Computed values

[ωB97X-D3(BJ)] gaseous Zn(GeH3)Cl, name: chloro(germyl)zinc: Zn-Ge distance = 2.364 Å, Zn-Cl distance = 2.114 Å, Cl-Zn-Ge angle = 180 degrees